Computed values

clean AlN(10-10) slab, Xe atom (bonded to Al of the surface) of reacted XeF2 (split into Xe (on Al) and 2 × F (on Al)), areal coverage of 1.08 per square nanometer / r2SCAN+rVV10 (remark: other products may be lower) / bond length Xe-Al (to the surface) 2.96 Å / height above the adsorbate-free surface's top heavy atom 2.7 Å